First-principles data

Within ωB97X-D3(BJ), gaseous SiH2F(NsBu2) (name: (di-sec-butylamino)fluorosilane) is found to have a H-Si-H angle of 113 degrees, a smallest H-Si-N angle of 108 degrees and a largest H-Si-N angle of 111 degrees.